DFT results

initially bare Ge(100), with buckled dimers (p(2×2)), then modified (added HCl: 4.7 per nm²), recoil ejection of H from the surface, kick along the outward normal to the H atom, which has 1 H-Ge bond to the surface and lies 0.50 Å below the highest atom, 1.28 nm² cell at 0 K / r2SCAN molecular dynamics (remark: not checked against measurements) / estimated kinetic energy remaining in the outward motion of H once free of the surface, given a recoil of 3.377 eV 0.08 eV / estimated kinetic energy remaining in the outward motion of H once free of the surface, given a recoil of 4.85 eV 1.58 eV